First-principles data

With PBE, we obtain for B1 lithium chloride (+2% uniaxial deformation along [111], cell otherwise fixed) an energy relative to the unstrained structure of 1.380 meV atom⁻¹ and a uniaxial stress σ (positive in tension) of 1.270 GPa.
Calculations on perovskite lanthanum lutetium oxide (+1.5% strain applied along the [010] axis) with SevenNet-l3i5 (machine-learned potential) yield an energy relative to the unstrained structure of 1.504 meV atom⁻¹ and a uniaxial stress σ (positive in tension) of 2.147 GPa.
With PBE, we obtain for CdCO [I212121] (+1% biaxial strain in the (001) plane) an energy relative to the unstrained structure of 0.280 meV atom⁻¹ and an average in-plane stress (tensile positive) of 0.254 GPa.
Calculations on TiVO₄ [P4̄2₁m, No. 113] (+1.5% strain applied along the [110] axis) with SevenNet-l3i5 (machine-learned potential) yield an energy relative to the unstrained structure of 2.086 meV atom⁻¹ and a uniaxial stress σ (positive in tension) of 3.938 GPa.
With GFN1-xTB (tight binding), we obtain for CuAu-ordered GaAs₀.₅P₀.₅ ((001) in-plane biaxial strain of -4.5%, no out-of-plane cell relaxation) an energy relative to the unstrained structure of 46.31 meV atom⁻¹ and an average in-plane stress (tensile positive) of -8.028 GPa.
Calculations on HfZrGeSiO8 [I-4] (+1.6% biaxial strain in the (001) plane) with PBE yield an energy relative to the unstrained structure of 7.316 meV atom⁻¹ and an average in-plane stress (tensile positive) of 6.875 GPa.
Calculations on InOBr [Pmmn] (+1.5% uniaxial strain along [010]) with vdW-DF-cx yield an energy relative to the unstrained structure of 1.217 meV atom⁻¹ and a uniaxial stress σ (positive in tension) of 1.163 GPa.
Calculations on InGa₂N₃ [P6₃mc, No. 186] (+3% uniaxial deformation along [112̄0], cell otherwise fixed) with PBEsol yield an energy relative to the unstrained structure of 8.532 meV atom⁻¹ and a uniaxial stress σ (positive in tension) of 7.697 GPa.
Calculations on an atomically thin sheet of ordered TiSe₁.₅S₀.₅ (+3% in-plane biaxial strain) with r2SCAN yield an energy relative to the unstrained structure of 19.25 meV atom⁻¹ and a mean in-plane 2D stress (positive = tensile) of 3.068 N/m.
Calculations on SrTaNb₂O₆ [Amm2, No. 38] (+1.6% uniaxial deformation along [001], cell otherwise fixed) with SevenNet-l3i5 (machine-learned potential) yield an energy relative to the unstrained structure of 2.496 meV atom⁻¹ and a uniaxial stress σ (positive in tension) of 3.745 GPa.
Calculations on Zr₆Co₇Al₁₆ [Fm3̄m, No. 225] (-0.5% strain applied along the [001] axis) with PET-MAD-S 1.6 (machine-learned potential) yield an energy relative to the unstrained structure of 0.154 meV atom⁻¹ and a uniaxial stress σ (positive in tension) of -0.739 GPa.
With MACE-MPA-0 (machine-learned potential), we obtain for ordered ZnIn₀.₅Al₁.₅O₄ [R3̄m, No. 166] (strained +1.2% in shear between [11̄00] and [0001]) an energy relative to the unstrained structure of 0.346 meV atom⁻¹ and a τ_shear of 0.868 GPa.
With PET-MAD-S 1.6 (machine-learned potential), we obtain for Ba2Bi2O2Se3 [C2/m] (-0.75% uniaxial strain along [010]) an energy relative to the unstrained structure of 0.300 meV atom⁻¹ and a uniaxial stress σ (positive in tension) of -0.482 GPa.
Calculations on Ge₅Si [P3̄m1, No. 164] (-3% (0001) biaxial strain) with GFN1-xTB (tight binding) yield an energy relative to the unstrained structure of 20.70 meV atom⁻¹ and an average in-plane stress (tensile positive) of -4.856 GPa.
With PW91, we obtain for tantalum diarsenide [C2/m, No. 12] (+0.8% (010) biaxial strain) an energy relative to the unstrained structure of 2.265 meV atom⁻¹ and an average in-plane stress (tensile positive) of 2.452 GPa.
Calculations on Sc₂In₃GaN₆ [Cm, No. 8] ((001) in-plane biaxial strain of +2.4%, no out-of-plane cell relaxation) with PET-MAD-S 1.6 (machine-learned potential) yield an energy relative to the unstrained structure of 17.93 meV atom⁻¹ and an average in-plane stress (tensile positive) of 9.608 GPa.
Calculations on PtNiSi₂ [Pmc2₁, No. 26] (+1% strain applied along the [010] axis) with r²SCAN+rVV10 (remark: doubtful: it includes the strain energy of another functional's geometry) yield an energy relative to the unstrained structure of 2.273 meV atom⁻¹.
Calculations on Pb2SSe [R-3m] (+4.5% biaxial strain in the (0001) plane, other dimensions held) with PBEsol yield an energy relative to the unstrained structure of 38.63 meV atom⁻¹ and an average in-plane stress (tensile positive) of 4.688 GPa.
Calculations on chalcopyrite beryllium silicon nitride (+1.2% strain applied along the [001] axis) with r2SCAN yield an energy relative to the unstrained structure of 1.227 meV atom⁻¹ and a uniaxial stress σ (positive in tension) of 4.058 GPa.
With MACE-MPA-0 (machine-learned potential), we obtain for CaFe₂PAs [I4mm, No. 107] (-3% strain applied along the [100] axis) an energy relative to the unstrained structure of 7.485 meV atom⁻¹ and a uniaxial stress σ (positive in tension) of -5.051 GPa.
Calculations on an atomically thin sheet of molybdenum diselenide (+1% in-plane biaxial strain) with MACE-MPA-0 (machine-learned potential) yield an energy relative to the unstrained structure of 2.208 meV atom⁻¹ and a mean in-plane 2D stress (positive = tensile) of 1.084 N/m.
Calculations on ordered Mg₀.₅Hg₀.₅Se [R3m, No. 160] ((101̄0) in-plane biaxial strain of +2%, no out-of-plane cell relaxation) with LDA yield an energy relative to the unstrained structure of 7.324 meV atom⁻¹ and an average in-plane stress (tensile positive) of 2.152 GPa.
With PBEsol, we obtain for Sn₄Si₄C₅Ge₃ [Pm, No. 6] (-1.5% (100) biaxial strain) (remark: doubtful) an energy relative to the unstrained structure of 5.631 meV atom⁻¹.
Calculations on ordered In₀.₅Ga₀.₅Se [R3m, No. 160] (-2.4% (0001) biaxial strain) with PBE+D3(BJ) yield an energy relative to the unstrained structure of 9.366 meV atom⁻¹ and an average in-plane stress (tensile positive) of -2.378 GPa.
With PET-OMat-S (machine-learned potential), we obtain for Ag₂Cu₃NiSn₂ [Pm, No. 6] ((001) in-plane biaxial strain of -3.6%, no out-of-plane cell relaxation) an energy relative to the unstrained structure of 30.75 meV atom⁻¹ and an average in-plane stress (tensile positive) of -9.595 GPa.
Calculations on SnCdSe₂ [P4/mmm, No. 123] (+2.4% strain applied along the [001] axis) with r2SCAN yield an energy relative to the unstrained structure of 4.427 meV atom⁻¹ and a uniaxial stress σ (positive in tension) of 2.365 GPa.
With PET-MAD-S 1.6 (machine-learned potential), we obtain for CoCuSn2 [P-3m1] (-1.5% biaxial strain in the (11-20) plane) an energy relative to the unstrained structure of 3.413 meV atom⁻¹ and an average in-plane stress (tensile positive) of -2.057 GPa.
With PET-OMat-S (machine-learned potential), we obtain for Zn₃STe₂ [Cm, No. 8] (-3% (010) biaxial strain) an energy relative to the unstrained structure of 14.41 meV atom⁻¹ and an average in-plane stress (tensile positive) of -3.045 GPa.
With PBE, we obtain for a sheet of Re3Te2Se2Br (+1.5% biaxial strain in its plane) an energy relative to the unstrained structure of 2.584 meV atom⁻¹ and a mean in-plane 2D stress (positive = tensile) of 1.119 N/m.
With MACE-MPA-0+D3(BJ) (machine-learned potential), we obtain for ordered HfS₁.₅Se₀.₅ [P3m1, No. 156] (strained +1.12% in shear between [0001] and [112̄0]) an energy relative to the unstrained structure of 0.060 meV atom⁻¹ and a τ_shear of 0.080 GPa.
Calculations on cubic STO [Pm3̄m, No. 221] (-2.4% strain applied along the [110] axis) with rigid-ion Morse (force field) yield an energy relative to the unstrained structure of 5.830 meV atom⁻¹ and a uniaxial stress σ (positive in tension) of -6.549 GPa.
Calculations on ScCu₂InO₄ [C2/m, No. 12] (-1% (001) biaxial strain) with PET-OMAD-S (machine-learned potential) yield an energy relative to the unstrained structure of 1.951 meV atom⁻¹ and an average in-plane stress (tensile positive) of -2.342 GPa.